According to GGA-PBEsol, Sb substituting for Cu at the Σ9 (221)[11̄0] symmetric tilt grain boundary in fcc Cu (1 Sb/(0.39 nm² GB), tension ⊥ GB, T = 0 K, fixed lateral cell, 80-site bicrystal, min. width 5.1 Å, GB–GB distance 12 Å, ε vs. clean bicrystal length, tension > 0) has a σn at ε = 0% of -4.4 GPa, a σn at ε = 3% of 2.1 GPa, a σn at ε = 6% of 6.8 GPa, a σn at ε = 9% of 10.2 GPa, a σn at ε = 12% of 12.8 GPa and a σn at ε = 15% of 14.6 GPa. At the r²SCAN level, interstitial N at the Σ5 (310)[001] symmetric tilt grain boundary in bcc Mo (one N atom per 0.31 nm² of boundary, pulled along its normal at 0 K with the lateral lattice held, 52-site bicrystal 5.2 Å across at its narrowest with boundaries 13 Å apart, strain counted from the clean bicrystal's length, tension positive) shows a σn at ε = 0% of -2.8 GPa, a σn at ε = 3% of 9.5 GPa, a σn at ε = 6% of 19.0 GPa, a σn at ε = 9% of 26.0 GPa, a σn at ε = 9.75% of 23.8 GPa and a σn at ε = 10.5% of 24.9 GPa. At the RPBE level, the Σ7 (21-30)[0001] symmetric tilt grain boundary in hcp Ru (tension ⊥ GB, T = 0 K, fixed lateral cell, 54-site bicrystal, min. width 4.3 Å, GB–GB distance 12 Å, E_cut 450 eV, ε vs. clean bicrystal length, tension > 0) (remark: not fully relaxed) shows a σn at ε = 13.5% of 18.2 GPa and a σn at ε = 15% of 18.3 GPa. At the RPBE level, the fcc Al Σ5(210)[001] symmetric tilt grain boundary with substitutional Pb (1 Pb/(0.18 nm² GB), tension ⊥ GB, T = 0 K, fixed lateral cell, 32-site bicrystal, min. width 4.0 Å, GB–GB distance 15 Å, ε vs. clean bicrystal length, tension > 0) (remark: not fully relaxed) shows a σn at ε = 21% of 2.9 GPa and a σn at ε = 24% of 1.7 GPa.